{"formula": "Ti2Mo8AlNi", "sg": "P-1", "case": "at 9 GPa", "xc": "MVS", "density of states within about 0.4 eV of the Fermi level [states/eV per atom]": 0.902}